Computed values

Crystal; Space group; System; Theory; Remark; Result
Ba3Sr2CaSi2Cl4; C2; -; HSE06 hybrid DFT; -; "hole mass (harmonic mean over directions) 0.417 m_e; energy of mixing from Ba2SrSiCl2 and SrCa2SiCl2 in the Immm structure 2.914 meV/atom"
Sr3CaTa2O9; P-3m1; -; GGA-PBEsol; doubtful; hole mass (harmonic mean over directions) 1.389 m_e
Zn₂GeTe₄; I4̄2m; -; GGA-PBEsol; -; "hole mass (harmonic mean over directions) 0.214 m_e; shear modulus (Hill average) 18.37 GPa; Young's modulus (Hill average) 46.14 GPa; elastic constant C11 47.20 GPa; elastic constant C12 16.44 GPa"
Sc2CS; R3m; -; mBJ; -; hole mass (harmonic mean over directions) 0.570 m_e
K₃BAsP; Cc; -; WC; -; "hole mass (harmonic mean over directions) 1.078 m_e; energy of mixing from K3BP2 and K3BAs2 in the C2/c structure -0.228 meV/atom"
Cu2InGaSe2S2; Fmm2; -; r2SCAN+SOC; -; "hole mass (harmonic mean over directions) 0.257 m_e; energy of mixing from Cu2InGaS4 and Cu2InGaSe4 in the I-42m structure 7.132 meV/atom"
Ca₄O₃F₂; C2/m; -; HLE17; doubtful; hole mass (harmonic mean over directions) 2.102 m_e
LiRhS₂; P3̄m1; -; vdW-DF-cx; -; hole mass (harmonic mean over directions) 1.209 m_e
ordered Mg₀.₈Zn₀.₂Se; R3m; -; BLYP; -; hole mass (harmonic mean over directions) 0.470 m_e
LiHfPtGa; F4̄3m; -; r2SCAN meta-GGA; -; hole mass (harmonic mean over directions) 0.565 m_e
RbLiGeF6; P312; -; TASK; doubtful; hole mass (harmonic mean over directions) 7.954 m_e
CaSnTe2; R-3m; -; GGA-PBEsol; -; "hole mass (harmonic mean over directions) 0.221 m_e; shear modulus (Hill average) 24.70 GPa; Young's modulus (Hill average) 62.25 GPa; elastic constant C11 72.81 GPa; elastic constant C12 21.02 GPa"
LaYO2H2; P-4m2; 1 + 1 superlattice; GGA-PBEsol; -; "hole mass (harmonic mean over directions) 1.523 m_e; shear modulus (Hill average) 66.07 GPa; Young's modulus (Hill average) 167.8 GPa; Poisson's ratio (Hill average) 0.270; longitudinal speed of sound in a polycrystal 6.207 km/s; transverse speed of sound in a polycrystal 3.486 km/s"
PtTeO₄; I4̄; -; TM; doubtful; hole mass (harmonic mean over directions) 2.828 m_e
Ag₂PdF₃Br; Amm2; -; HSE06 hybrid DFT; doubtful; hole mass (harmonic mean over directions) 1.281 m_e
Cs2RbAuC4N4; Cc; -; GGA-PBEsol; doubtful; hole mass (harmonic mean over directions) 5.533 m_e
NaCu₂Ag₃Cl₆; C2; -; GGA-PBEsol; -; "hole mass (harmonic mean over directions) 1.306 m_e; highest zone-centre vibration of the computed cell 247.6 cm⁻¹"
ordered BaSe₀.₈Te₀.₂; Immm; -; GGA-PBEsol; -; "hole mass (harmonic mean over directions) 0.476 m_e; shear modulus (Hill average) 21.56 GPa; Young's modulus (Hill average) 54.41 GPa; Poisson's ratio (Hill average) 0.262; longitudinal speed of sound in a polycrystal 3.603 km/s"
Na₂PbGeS₄; I4̄2m; -; r2SCAN+rVV10+SOC; -; hole mass (harmonic mean over directions) 0.958 m_e
NaScCdCl6; P3; -; MGGAC; doubtful; hole mass (harmonic mean over directions) 2.018 m_e
In₂Ga₂TeSe₂S; Cm; -; optPBE-vdW; -; "hole mass (harmonic mean over directions) 0.347 m_e; shear modulus (Hill average) 12.67 GPa; Young's modulus (Hill average) 31.81 GPa; highest zone-centre vibration of the computed cell 264.6 cm⁻¹; Poisson's ratio (Hill average) 0.255"
InGa₂AlO₆; P1; -; GGA-PBEsol; doubtful; hole mass (harmonic mean over directions) 2.406 m_e
B₃NP₂; Imm2; -; GGA-PBEsol; -; "hole mass (harmonic mean over directions) 0.283 m_e; shear modulus (Hill average) 189.8 GPa; Young's modulus (Hill average) 436.3 GPa; Poisson's ratio (Hill average) 0.149; Vickers hardness (empirical estimate) 28.66 GPa"
Na2BaS2; P-3m1; -; GGA-PBEsol; -; "hole mass (harmonic mean over directions) 0.920 m_e; shear modulus (Hill average) 21.45 GPa; Young's modulus (Hill average) 53.92 GPa; elastic constant C11 64.70 GPa; elastic constant C12 22.33 GPa"
AlScIn₂N₄; Cm; -; GGA-PBEsol; -; "hole mass (harmonic mean over directions) 0.670 m_e; shear modulus (Hill average) 116.2 GPa; Young's modulus (Hill average) 291.7 GPa; Poisson's ratio (Hill average) 0.255; longitudinal speed of sound in a polycrystal 7.304 km/s"
Na₂MgSiTe₄; I4̄2m; -; r2SCAN meta-GGA; -; hole mass (harmonic mean over directions) 0.683 m_e
Ag2ZnSiTe4; I-4; -; r2SCAN+rVV10; -; hole mass (harmonic mean over directions) 0.236 m_e
TlIn4I4Br; Immm; -; HSE06 hybrid DFT; doubtful; hole mass (harmonic mean over directions) 0.306 m_e
Zr₃PtS₃Se₅; P3m1; -; vdW-DF2; doubtful: the gap is so narrow that the bands may be inverted; hole mass (harmonic mean over directions) 0.303 m_e
BaTiAs2S8; P-3; -; r2SCAN meta-GGA; -; hole mass (harmonic mean over directions) 1.100 m_e
CaAg₂GeS₄; I222; -; MS0; -; hole mass (harmonic mean over directions) 0.430 m_e
AgHg₂BS₄; I4̄; -; r2SCAN meta-GGA; doubtful; hole mass (harmonic mean over directions) 0.253 m_e